Computed values

When TiPd2Pt5 (space group Pbam) is calculated with r2SCAN meta-GGA, the unscreened Drude ħω_p is 3.38 eV, the minimum unscreened plasma energy over polarizations is 2.45 eV, the localized surface plasmon resonance quality factor −ε1/ε2 at 633 nm is 0.50, the solar absorptance αs (opaque) is 29 %, the visible light transmittance of a 10 nm film is 12 % and the bandwidth of hyperbolic dispersion is 0.00 eV.

We ran r2SCAN meta-GGA on Li4CuWO6 (space group C2) and found that its me* along a is 7.7 m₀ and its electron effective mass along b is 8.6 m₀.

We ran r2SCAN meta-GGA on Tb2Mg (space group I4/mmm) and found that its mean Bader atomic volume of terbium is 29.7 Å3 and its mean Bader atomic volume of magnesium is 27.7 Å3.

When La6MnBr10 (space group P-1) is calculated with r2SCAN+rVV10, the La–Mn nearest-neighbor distance is 2.71 Å and the La–Br nearest-neighbor distance is 3.02 Å.

When Pd4Pt5Ga4 (space group I4/m) is calculated with r2SCAN meta-GGA, the imaginary part of the interband dielectric function at 3 eV is 11 and the imaginary part of the interband dielectric function at 5 eV is 6.9.

We ran r2SCAN meta-GGA on BaAlRuO6 (space group P312) and found that its elastic stiffness C11 is 207 GPa, its elastic stiffness C12 is 106 GPa, its elastic stiffness C13 is 46.8 GPa, its elastic stiffness C33 is 99.9 GPa, its elastic stiffness C44 is 29.9 GPa and its elastic stiffness C15 is -18.6 GPa.

When Y8GeTe4Se3 (space group R-3m) is calculated with r2SCAN+rVV10, the mean imaginary dielectric constant ε₂ due to interband transitions at wavelengths of 800 to 2500 nm is 16.

We ran r2SCAN meta-GGA on NiPdSb (space group P4/nmm) and found that its calculated band gap with SOC is 0.00 eV.

We ran HSE06 hybrid DFT on RbInThCl6 (space group P-31c) and found that its calculated minimum vertical gap between the valence and conduction bands is 4.19 eV, its calculated band gap with SOC is 4.18 eV and its calculated lowest direct bandgap including spin-orbit interaction is 4.18 eV.

When Pd4AuSb (space group C2/m) is calculated with r2SCAN meta-GGA, the mean Bader atomic volume of palladium is 15.7 Å3, the mean Bader atomic volume of gold is 17.6 Å3 and the mean Bader atomic volume of antimony is 17.1 Å3.

We ran r2SCAN meta-GGA on ordered ScTe0.5Se0.5 (space group P-6m2) and found that its plasma frequency is 2.77 eV, its vF,rms is 3.49 ×10⁵ m/s, its ρ·λ is 23.5 ×10⁻¹⁶ Ω m², its ωp,min is 2.62 eV, its highest plasma frequency ωp in any direction is 3.04 eV and its product of resistivity and electron mean free path along the most favourable axis is 18.6 ×10⁻¹⁶ Ω m².

When NbVCo2Si2 (space group Pm) is calculated with r2SCAN meta-GGA, the valence-band hole effective mass at an angle of 5° to a is 1.1 m₀, the mh* (∥ b) is 1.2 m₀ and the hole effective mass at 5° from the normal to the ab plane is 1.4 m₀.

We ran r2SCAN meta-GGA on IrSn (space group P6/mmm) and found that its unscreened Drude ħω_p is 5.64 eV, its minimum unscreened plasma energy over polarizations is 2.59 eV, its lowest plasmon energy is 13.79 eV, its solar absorptance αs (opaque) is 45 %, its visible light transmittance of a 10 nm film is 26 % and its bandwidth of hyperbolic dispersion is 1.28 eV.

We ran r2SCAN meta-GGA on Na3YPu2S6 (space group C2/m) and found that its Y–S nearest-neighbor distance is 2.76 Å, its Pu–S nearest-neighbor distance is 2.80 Å and its Na–S nearest-neighbor distance is 2.92 Å.

When BiMnIn2S6 (space group P21/m) is calculated with r2SCAN+rVV10 shifted to the HSE06 gap, the calculated absorption onset energy minus bandgap is 0.09 eV, the direct absorption onset at α = 10 μm⁻¹ is 2.87 eV, the direct-transition absorption coefficient α(589 nm) is 7.9 per μm and the ideal solar cell efficiency for a 0.5 μm thick absorber with direct absorption only is 30.2 %.

We ran r2SCAN meta-GGA on Ca4Ni2Ga3 (space group C2/m) and found that its imaginary part of the interband dielectric function at 0.5 eV is 68, its imaginary part of the interband dielectric function at 0.75 eV is 43, its imaginary part of the interband dielectric function at 1 eV is 35, its imaginary part of the interband dielectric function at 1.25 eV is 23, its imaginary part of the interband dielectric function at 1.5 eV is 17 and its imaginary part of the interband dielectric function at 2 eV is 12.

We ran r2SCAN meta-GGA on KCaNb2O6F (space group Imma) and found that its number of 3p electrons per potassium atom in filled states is 6.0, its occupied K 3p band center relative to the valence band maximum is -10.69 eV, its number of 4d electrons per niobium atom in filled states is 2.5, its occupied Nb 4d band center relative to the valence band maximum is -3.40 eV, its number of 2p electrons per oxygen atom in filled states is 4.9 and its occupied O 2p band center relative to the valence band maximum is -1.97 eV.

When ordered SrBr1.6Cl0.4 (space group P4/n) is calculated with r2SCAN+rVV10, the volume is 30 Å³ per atom.

When LaMgN3 (space group P-1) is calculated with r2SCAN meta-GGA, the La 5d partial density of states at the Fermi level per eV per La atom is 0.12, the La 4f partial density of states at the Fermi level per eV per La atom is 0.078 and the N 2p partial density of states at the Fermi level per eV per N atom is 0.24.

When Mn3VSb2(PO4)6 (space group R3) is calculated with r2SCAN+U, the magnetic moment is 0.1 μB/atom.

We ran r2SCAN meta-GGA on CeGa (space group Cmcm) and found that its CIELAB lightness L* is 78, its a* (CIELAB colour) is -1, its yellowness (b*) is 7 and its CIE 1976 a,b chroma is 7.

We ran r2SCAN meta-GGA on YPTe (space group Pnma) and found that its average Bader charge of Y is 1.80 e, its average Bader charge of P is -0.69 e and its average Bader charge of Te is -1.11 e.

We ran r2SCAN+rVV10 on HgAs2 (space group C2/m) and found that its volume is 27 Å³ per atom.

When LiCrAsO (space group Pmma) is calculated with r2SCAN meta-GGA, the Re(ε) at 633 nm is 8.4 and the imaginary part of the dielectric function at 633 nm is 6.6.